We ran r2SCAN on HSE06 geometries on Ge on Al's site next to Mg on Al's site in α-Al2O3 [R-3c] (charge +1, spin 1/2, about C1 symmetry, nucleus: Al with 6 O at 1.83 to 2.01 Å, 1.85 Å from the atom with the most spin) (remark: HSE06, which gave the structure, may spread the hole too far; the isotropic part lacks core polarization) and found that its isotropic ²⁷Al hyperfine coupling a is -18.9 MHz and its axial ²⁷Al hyperfine coupling b (A∥ = a + 2b) is 0.58 MHz.

We ran r2SCAN on HSE06 geometries on a Be_Al-Zn_Al pair in wurtzite aluminum nitride [P6₃mc] (charge -1, spin 1/2, about Cs symmetry, nucleus: Al with 4 N at 1.87 to 1.90 Å, 1.9 Å from the atom with the most spin, mean of 2 alike) (remark: the isotropic part lacks core polarization) and found that its isotropic ²⁷Al hyperfine coupling a is -24.3 MHz and its axial ²⁷Al hyperfine coupling b (A∥ = a + 2b) is 0.66 MHz.

We ran PBEsol on HSE06 geometries on Al on Zr's site next to interstitial H in monoclinic ZrO2 [P21/c] (charge -1, spin 1/2, about C1 symmetry, nucleus: Al with 6 O at 1.88 to 2.10 Å, part of the defect, 4.25 Å from the atom with the most spin) (remark: this charge is never the stable one; the isotropic part lacks core polarization) and found that its isotropic ²⁷Al hyperfine coupling a is 0.34 MHz and its axial ²⁷Al hyperfine coupling b (A∥ = a + 2b) is 0.10 MHz.